Calculations on Co6NiPt in Fm-3m (double counting: fixed, bands: pbesol, kelvin: 600) with PBEsol+DMFT at 600 K with a fixed double counting, paramagnetic yield a PM-state E_gap (DMFT) of 0.0 eV, a m*/m_band (DMFT) of 2.46, a DMFT Sommerfeld coefficient Cel/T per formula unit of 143.2 mJ/(mol K²), a largest dynamically screened local magnetic moment along a single axis in the paramagnetic phase (DMFT) of 0.94 μB and a largest DMFT instantaneous on-site magnetic moment (z component) of 1.67 μB.
With r2SCAN+DMFT at 600 K with a fixed double counting, paramagnetic, we obtain for 1T-MoS2 in P-3m1 a PM-state E_gap (DMFT) of 0.0 eV, a m*/m_band (DMFT) of 1.09, a DMFT Sommerfeld coefficient Cel/T per formula unit of 2.6 mJ/(mol K²), an instantaneous local moment from dynamical mean-field theory of 1.76 μB and a long-lived local magnetic moment (DMFT) of 0.09 μB.